## hydroxylated HfO2(001) of the monoclinic phase, with 7.6 bridging OH groups per nm², reaction O-Zr(NMe2)3* + H2O → O-Zr(NMe2)2(OH)* + HNMe2 (co-reactant's ligand exchange; following O-H* + Zr(NMe2)4 → O-Zr(NMe2)3* + HNMe2; the grafted Zr is bonded to two O and one OH of the surface), lateral cell size 1.06 nm²
RPBE//r²SCAN+rVV10 results
remark: r2SCAN+rVV10 missed its lab check on barriers; a higher saddle may lie on the way; a lower path may exist; the barrier may be largely the molecule's release from another site; the path ends above the lowest product, and the step's own rise may be far lower
overall kinetic barrier (largest E_later − E_earlier over all pairs of states, counting desorption): 0.92 eV

## OH-terminated anatase TiO2(001) with 4.7 terminal OH groups per nm², reaction O-H* + MgCp2 → O-Mg(C5H5)* + CpH (first ligand exchange), lateral cell area of 1.28 nm²
HSE06-D3(BJ)//r²SCAN+rVV10 results
remark: r2SCAN+rVV10 missed its lab check on barriers; the path ends above the lowest product, and the step's own rise may be far lower
overall kinetic barrier for reaction and desorption (largest cumulative climb between any state and a later one): 0.45 eV

## Ge(111) with a full layer of H, one on each top Ge atom, etch step (*Ge)SiH2Cl + H(g) → *Ge• + SiH3Cl(g) (H• breaking the last Si-Ge back bond, from the Si side), A = 1.25 nm² per surface cell
HSE06-D3(BJ)//r²SCAN+rVV10 with a CCSD(T) cluster correction results
remark: this method missed its lab check on barriers; no saddle was found; semilocal DFT tends to lower or remove radicals' barriers
overall barrier height with desorption, max(Ej − Ei) for state j after state i: 0.32 eV

## α-cristobalite SiO2(101) surface with a single-silanol density of 4.9 nm⁻², reaction O-Ni(C5H5)* + HCOOH → O-Ni(O2CH)* + CpH (co-reactant's ligand exchange; following O-H* + NiCp2 → O-Ni(C5H5)* + CpH; the grafted Ni is bonded to one O of the surface), lateral cell area of 1.63 nm²
HSE06-D3(BJ)//r²SCAN+rVV10 results
remark: r2SCAN+rVV10 missed its lab check on barriers; a barrierless path may exist; a higher saddle may lie on the way; a spin crossing wasn't calculated; the path ends above the lowest product, and the step's own rise may be far lower
overall kinetic barrier for reaction and desorption (largest cumulative climb between any state and a later one): 1.52 eV

## inward migration of H at the (100) surface of ferromagnetic Ni, 1.8 H atoms per nm², from the lowest-energy adsorption site to the lowest-energy subsurface site at depth ≤ 2.15 Å
rev-vdW-DF2 results
remark: this method missed its lab check
effective barrier for the overall process, ZPE not included: 1.02 eV
ZPE-corrected barrier minus uncorrected barrier: 0.07 eV
ν0(300 °C): 5.6e+12 s⁻¹

## F diffusion toward the bulk at the Nb(110) surface, F areal density 1.6 nm⁻², from the energetically preferred site in the top 2.15 Å to that 2.15–4.3 Å below the surface
r²SCAN+rVV10 on rescaled rev-vdW-DF2 geometries results
remark: not checked against measurements; a lower minimum on the outer side makes the barrier from there higher
effective barrier for the overall process, ZPE not included: 0.01 eV

## α-AlF3(01-12) at its fivefold site, ligand transfer F* + Al(C2H5)3 → C2H5* + AlF(C2H5)2, which hands C2H5 to a top Al atom (originally bonded to 5 F), 1.92 nm² cell
ωB97M-V//r²SCAN+rVV10 results
remark: r2SCAN+rVV10 missed its lab check on barriers; a higher saddle may lie on the way; a lower path may exist; a more strongly bound state lies off this path; the product has a lower form
overall barrier height with desorption, max(Ej − Ei) for state j after state i: 3.20 eV

## amorphous InGaZnO4 with an OH coverage of 6.9 nm⁻², etch step *Zn + *OH + HF(g) + NH3(g) → *Zn-F + H2O(g) + NH3(g) (HF turning OH into H2O, with NH3 as the proton's relay, with its F going to Zn), A = 1.16 nm² per surface cell
r²SCAN+rVV10 results
remark: not checked against measurements; a better way to the gas may need less; a higher saddle may lie on the way; one patch of a glass that a learned potential made; the saddle covers only a later part of the step; the surface is metastable, as it has a lower form
overall barrier height with desorption, max(Ej − Ei) for state j after state i: 2.10 eV

## outward fluorine transport at the (100)-oriented rhodium surface, F coverage 1.7 nm⁻², outward, lowest-energy site at 2.15–4.3 Å depth → lowest-energy surface site
RPBE on rescaled rev-vdW-DF2 geometries results
remark: not checked against measurements; the saddle leads to a state with a displaced host atom
effective barrier for the overall process, ZPE not included: 0.01 eV

## inward migration of H at the mixed Mo/Si-terminated (110) surface of tetragonal MoSi2, weakest-bound atom of a 9.3 atoms/nm² H adlayer (5 per supercell), from its preferred adsorption site to its preferred subsurface site in the top 2.15 Å, others still adsorbed
RPBE on rescaled rev-vdW-DF2 geometries results
remark: not checked against measurements; metastable, as a structure with two adatoms bonded lies lower
effective barrier for the overall process, ZPE not included: 1.31 eV

## F-terminated β-Ga2O3(010) (11.6 F/nm²), ligand transfer F* + PCl3 → Cl* + PFCl2, which hands Cl to a top Ga atom (originally bonded to 3 F and 2 O), A = 1.37 nm² per surface cell
RPBE//r²SCAN+rVV10 results
remark: r2SCAN+rVV10 missed its lab check on barriers; a more strongly bound state lies off this path; the surface is metastable, as it has a lower form
overall barrier height with desorption, max(Ej − Ei) for state j after state i: 1.06 eV

## hydroxylated hexagonal La2O3(0001), with 10.0 OH per nm², reaction O-La(iPrCp)2* + H2O → O-La(iPrCp)(OH)* + iPrCpH (co-reactant's ligand exchange; following O-H* + La(iPrCp)3 → O-La(iPrCp)2* + iPrCpH; the grafted La is bonded to one O and two OH of the surface), 1.20 nm² cell
r²SCAN+rVV10 results
remark: this method missed its lab check on barriers; the barrier may be largely the molecule's release from another site; the path ends above the lowest product, and the step's own rise may be far lower
overall kinetic barrier for reaction and desorption (largest cumulative climb between any state and a later one): 1.75 eV